r2SCAN+rVV10 run on ScTeCl in Pmmn, orthorhombic finished: minimum optical vibrational frequency = 57 cm^-1, highest Γ-point phonon frequency including LO–TO splitting = 312 cm^-1
r2SCAN+rVV10 run on LaAcI₂Br₄ in Pm, monoclinic finished: minimum optical vibrational frequency = 56 cm^-1, highest vibrational frequency = 167 cm^-1
r2SCAN+rVV10 run on cotunnite-type PbBr2 in Pnma finished: minimum optical vibrational frequency = 21 cm^-1, highest Γ-point phonon frequency including LO–TO splitting = 151 cm^-1
r2SCAN+rVV10 run on Hf₃Cl₁₀ in P-1, triclinic finished: minimum optical vibrational frequency = 50 cm^-1, highest Γ-point phonon frequency including LO–TO splitting = 371 cm^-1
r2SCAN+rVV10 run on TlGeBrCl₂ in Cm, monoclinic finished: minimum optical vibrational frequency = 25 cm^-1, highest Γ-point phonon frequency including LO–TO splitting = 287 cm^-1
r2SCAN+rVV10 run on KPb2SbTe4 in R3m finished: minimum optical vibrational frequency = 31 cm^-1, highest Γ-point phonon frequency including LO–TO splitting = 160 cm^-1
r2SCAN+rVV10 run on MgBe₂Cl₆ in C2/m, monoclinic finished: minimum optical vibrational frequency = 59 cm^-1, highest Γ-point phonon frequency including LO–TO splitting = 629 cm^-1, total width of the hyperbolic bands = 231 cm^-1, wavenumber of the lowest infrared-active vibration = 285 cm^-1
r2SCAN+rVV10 run on α-PbO2-type calcium dichloride finished: minimum optical vibrational frequency = 48 cm^-1, wavenumber span over which the real part of the dielectric function ε1 is negative, within 30 to 330 cm⁻¹ = 75 cm^-1